Simulation summary

According to HSE06, Cd$_2$Cs$_2$KMg$_2$RbSb$_4$ (space group Fmm2) has an energy of mixing ΔE$_{mix}$ (reference states: CsRbMgCdSb$_2$ and CsKMgCdSb$_2$, both in space group Pmm2) of -0.025 meV/atom and a hole effective mass (harmonic mean over directions) of 0.398 m_e.